Formula & Symmetry & Method & Result \\
\hline
O$_6$OsRa$_3$ & I4/m & DFT (r2SCAN) & N_6d(E$_F$) of Ra in states/(eV·Ra atom) 0.060; N_5d(E$_F$) of Os in states/(eV·Os atom) 1.09; N_2p(E$_F$) of O in states/(eV·O atom) 0.18 \\
Cu$_3$GeS$_2$Se$_2$ & Fmm2 & DFT (r2SCAN) & N_3d(E$_F$) of Cu in states/(eV·Cu atom) 0.61; N_4s(E$_F$) of Ge in states/(eV·Ge atom) 0.010; N_4p(E$_F$) of Ge in states/(eV·Ge atom) 0.043; N_4p(E$_F$) of Se in states/(eV·Se atom) 0.79; N_3p(E$_F$) of S in states/(eV·S atom) 0.42 \\
Co$_9$HfY$_2$ & R$\bar{3}$m & DFT (r2SCAN) & N_4d(E$_F$) of Y in states/(eV·Y atom) 0.39; N_5d(E$_F$) of Hf in states/(eV·Hf atom) 0.78; N_3d(E$_F$) of Co in states/(eV·Co atom) 1.19 \\
Ba2Mg15Al2 & R-3m & DFT (r2SCAN) & N_5d(E$_F$) of Ba in states/(eV·Ba atom) 0.78; N_3p(E$_F$) of Al in states/(eV·Al atom) 0.29 \\
GdYb2VO6 & C2/m & r2SCAN+U & N_5d(E$_F$) of Gd in states/(eV·Gd atom) 0.057; N_4f(E$_F$) of Gd in states/(eV·Gd atom) 0.004; N_5d(E$_F$) of Yb in states/(eV·Yb atom) 0.048; N_4f(E$_F$) of Yb in states/(eV·Yb atom) 4.81; N_3d(E$_F$) of V in states/(eV·V atom) 0.46; N_2p(E$_F$) of O in states/(eV·O atom) 0.035 \\
Ba$_4$BiO$_{12}$Sn$_3$ & Im$\bar{3}$m & DFT (r2SCAN) & N_5d(E$_F$) of Ba in states/(eV·Ba atom) 0.002; N_6s(E$_F$) of Bi in states/(eV·Bi atom) 0.76; N_6p(E$_F$) of Bi in states/(eV·Bi atom) 0.003; N_5s(E$_F$) of Sn in states/(eV·Sn atom) 0.045; N_5p(E$_F$) of Sn in states/(eV·Sn atom) 0.053; N_2p(E$_F$) of O in states/(eV·O atom) 0.13 \\
Al$_2$HfNi & Cmcm & DFT (r2SCAN) & N_5d(E$_F$) of Hf in states/(eV·Hf atom) 0.65; N_3d(E$_F$) of Ni in states/(eV·Ni atom) 0.27; N_3p(E$_F$) of Al in states/(eV·Al atom) 0.16 \\
As$_5$La$_6$S & C2/m & r2SCAN+rVV10 & N_5d(E$_F$) of La in states/(eV·La atom) 0.31; N_4f(E$_F$) of La in states/(eV·La atom) 0.038; N_4s(E$_F$) of As in states/(eV·As atom) 0.001; N_4p(E$_F$) of As in states/(eV·As atom) 0.055; N_3p(E$_F$) of S in states/(eV·S atom) 0.028 \\
Ca2Ir5Ga4 & Fmmm & DFT (r2SCAN) & N_3d(E$_F$) of Ca in states/(eV·Ca atom) 0.21; N_5d(E$_F$) of Ir in states/(eV·Ir atom) 0.84; N_4s(E$_F$) of Ga in states/(eV·Ga atom) 0.052; N_4p(E$_F$) of Ga in states/(eV·Ga atom) 0.44 \\
Ca$_2$Pd$_5$ScZn$_2$ & P4/mbm & DFT (r2SCAN) & N_3d(E$_F$) of Ca in states/(eV·Ca atom) 0.32; N_3d(E$_F$) of Sc in states/(eV·Sc atom) 0.65; N_4d(E$_F$) of Pd in states/(eV·Pd atom) 0.14; N_3d(E$_F$) of Zn in states/(eV·Zn atom) 0.006 \\
Al$_4$NiPd$_3$Y$_2$ & P$\bar{4}$m2 & DFT (r2SCAN) & N_4d(E$_F$) of Y in states/(eV·Y atom) 1.03; N_3d(E$_F$) of Ni in states/(eV·Ni atom) 0.75; N_4d(E$_F$) of Pd in states/(eV·Pd atom) 0.25; N_3p(E$_F$) of Al in states/(eV·Al atom) 0.60 \\
Ca6Al2NF & Fm-3m & DFT (r2SCAN) & N_3d(E$_F$) of Ca in states/(eV·Ca atom) 0.51; N_3p(E$_F$) of Al in states/(eV·Al atom) 1.59; N_2p(E$_F$) of N in states/(eV·N atom) 0.018; N_2p(E$_F$) of F in states/(eV·F atom) 0.006 \\
In$_6$Mg$_5$ & C2/m & DFT (r2SCAN) & N_5s(E$_F$) of In in states/(eV·In atom) 0.11; N_5p(E$_F$) of In in states/(eV·In atom) 0.46 \\
Ge$_2$In$_3$IrMg$_3$ & P$\bar{6}$2m & DFT (r2SCAN) & N_5d(E$_F$) of Ir in states/(eV·Ir atom) 0.27; N_5s(E$_F$) of In in states/(eV·In atom) 0.061; N_5p(E$_F$) of In in states/(eV·In atom) 0.26; N_4s(E$_F$) of Ge in states/(eV·Ge atom) 0.019; N_4p(E$_F$) of Ge in states/(eV·Ge atom) 0.64 \\
Ag$_2$Ca$_3$Sn & P$\bar{3}$m1 & DFT (r2SCAN) & N_3d(E$_F$) of Ca in states/(eV·Ca atom) 0.29; N_4d(E$_F$) of Ag in states/(eV·Ag atom) 0.019; N_5s(E$_F$) of Sn in states/(eV·Sn atom) 0.024; N_5p(E$_F$) of Sn in states/(eV·Sn atom) 0.18 \\
GdAuZn2 & Cmcm & DFT (r2SCAN) & N_5d(E$_F$) of Gd in states/(eV·Gd atom) 1.26; N_4f(E$_F$) of Gd in states/(eV·Gd atom) 0.063; N_5d(E$_F$) of Au in states/(eV·Au atom) 0.077; N_3d(E$_F$) of Zn in states/(eV·Zn atom) 0.011 \\